Calculated properties

We ran PBE0-D3(BJ)/SMD//B3LYP-D4 on the CH$_{3}$C(O)OOH + Si(OH)$_{3}$(SbH$_{2}$) reaction yielding CH$_{3}$COOH + Si(OH)$_{3}$(OSbH$_{2}$) in water (un-ionized molecules at 1 M in pure water, without explicit solvation) (remark: checked against only a few measurements) and found that its Gibbs free energy of reaction at 25 °C is -413.6 kJ mol⁻¹.

When the formation of Si(OH)$_{4}$ and ScCl(OH)$_{2}$(H$_{2}$O) from HCl and Si(OH)$_{3}$(OSc(OH)$_{2}$(H$_{2}$O)) in an aqueous medium (un-ionized molecules at 1 M in pure water, without explicit solvation) is calculated with DLPNO-CCSD(T)/CBS//B3LYP-D4 plus ωB97M-V/SMD solvation (remark: checked against only a few measurements), the Gibbs free energy of reaction at 25 °C is -51.2 kJ mol⁻¹.

When the reaction SiF$_{3}$(Si(GeH$_{3}$)(SiH$_{3}$)$_{2}$) + H$_{2}$O → SiF$_{3}$(OH) + SiH(GeH$_{3}$)(SiH$_{3}$)$_{2}$ in aqueous solution (un-ionized molecules at 1 M in pure water, without explicit solvation) is calculated with LC-ωPBE-D3(BJ)/SMD//B3LYP-D4 (remark: checked against only a few measurements), the Gibbs free energy of reaction at 25 °C is -90.1 kJ mol⁻¹.

We ran r2SCAN-D4/SMD//B3LYP-D4 on the CH$_{3}$C(O)OOH + SiH(CH$_{3}$)$_{3}$ reaction yielding CH$_{3}$COOH + Si(OH)(CH$_{3}$)$_{3}$ in water (un-ionized molecules at 1 M in pure water, without explicit solvation) (remark: checked against only a few measurements) and found that its Gibbs free energy of reaction at 25 °C is -425.7 kJ mol⁻¹.